First-principles data

1. monoclinic Ba₂GdB₂O₆Cl (P2₁/m), (001)-oriented surface, Ba termination above Cl: r2SCAN meta-GGA shift of the outer Ba atoms toward the vacuum, relative to the slab midplane -0.20 angstrom
2. monoclinic intermetallic NiIr (C2/m), (111)-oriented surface, NiIr termination above NiIr: r2SCAN meta-GGA shift of the outer Ni atoms toward the vacuum, relative to the slab midplane -0.04 angstrom, shift of the outer Ir atoms toward the vacuum, relative to the slab midplane -0.05 angstrom